Computed values

We ran r2SCAN on HSE06 geometries on a lithium-on-zinc substitution in InGaZnO4 (P2/m) (Ga and Zn ordered in rows, charge 0, spin 1/2, about C1 symmetry, nucleus: Ga with 4 O at 1.84 to 1.87 Å, 2.66 Å from the atom with the most spin) and found that its ⁶⁹Ga quadrupolar coupling constant CQ is 10.5 MHz and its atomic spin population (Voronoi partitioning) is -0.005 electrons.